{"formula": "AgMn2SnSe4", "sg": "I-42m, #121", "xc": "r²SCAN+rVV10", "sizes of spin moments (with spin-orbit coupling, Mn) [μB]": 4.24, "net spin moment (with spin-orbit coupling) [μB per formula unit]": 9.02}
{"formula": "Rb3PuV2O8", "sg": "P-3m1, #164", "xc": "r²SCAN+U", "sizes of spin moments (with spin-orbit coupling, Pu) [μB]": 4.19, "net spin moment (with spin-orbit coupling) [μB per formula unit]": 4.85}
{"formula": "AgPu2F8", "sg": "C2/m, #12", "xc": "r2SCAN meta-GGA", "sizes of spin moments (with spin-orbit coupling, Pu) [μB]": 3.82, "net spin moment (with spin-orbit coupling) [μB per formula unit]": 8.68}
{"formula": "Ba2SrBiO6", "sg": "P21/c, #14", "xc": "r2SCAN meta-GGA", "sizes of spin moments (with spin-orbit coupling, O) [μB]": 0.16, "net spin moment (with spin-orbit coupling) [μB per formula unit]": 1.00}